At the r2SCAN+rVV10 level, a surface O atom (bonded to H and Si, and to Hf of the adsorbate; level with the adsorbate-free surface's top heavy atom) beside the adsorbed product of the step O-HfCl3* + glycol → O-HfCl2(OCH2CH2OH)* + HCl (earlier: HfCl4 binds at O-H and loses Cl as HCl) on α-cristobalite SiO2(101) surface with 4.9 single silanol groups per nm² (coverage 0.61 per nm²) (remark: the product may have lower forms) shows an internuclear distance of the oxygen-hydrogen bond of 0.97 Å, an internuclear distance of the oxygen-silicon bond of 1.68 Å and a r(O_surf–Hf_ads) of 2.35 Å.